Crystal, Theory, Nearest-neighbour distance to Mg at the saddle point for the most facile hop [Å], "Adatom z coordinate at the saddle point of the easiest hop, with the clean surface's topmost atom at z = 0 [Å]", "abs(ms) of the adatom from Hirshfeld partitioning, saddle point of the lowest-barrier hop [μB]"
Al adatom on Mg(0001), r2SCAN+rVV10, 2.87, 2.15, 0.00